Calculated properties

* LiMgPdSi in F4̄3m, cubic: DFT-r2SCAN magnetic moment 0.00 μB/atom
* Ba7Bi8O24 in Pm-3m: DFT-r2SCAN magnetic moment 0.00 μB/atom
* AlSe in R3m, rhombohedral: HSE06+D3 magnetic moment 0.00 μB/atom
* Ba3MgCd5As6 in P31m: HSE06+D3 magnetic moment 0.00 μB/atom